Simulation summary

At the r²SCAN level, chalcopyrite BeSiN$_{2}$ (space group I-42d) (absolute temperature 300 K) shows a frequency at which the normalised accumulated lattice thermal conductivity reaches 50% of 218 1/cm and a frequency at which the normalised accumulated lattice thermal conductivity reaches 90% of 475 1/cm.
According to r²SCAN + spin-orbit coupling, GeP2Se6 (space group R3) (remark: The undoped crystal's own electrons and holes change the coefficient by 10 μV/K or more up to 10¹⁸ per cm³ at 600 K and up to 10²⁰ at 900 K, and the second set's often at heavier doping and lower temperature too. Those values, of which some even have their sign reversed, hang on the gap, and on giving electrons and holes the same relaxation time. r2SCAN usually makes a gap too narrow. HSE06 gives these bands a gap of 1.01 eV) has an intrinsic Seebeck coefficient at 600 K of -334 μV/K and an intrinsic Seebeck coefficient at 900 K of -217 μV/K.
According to r²SCAN, La4Si2O7S3 (space group I41/amd) has a highest longitudinal-optic (LO) polar mode frequency of 1020 1/cm.
According to r²SCAN+U, monoclinic NiV$_{2}$O$_{6}$ (space group C2/m) (absolute temperature 600 K) has a κ-weighted median phonon group velocity for transport along the least conductive direction of 2.1 km/s and a median phonon lifetime (heat-carrying modes, minimum-κ direction) of 0.78 ps.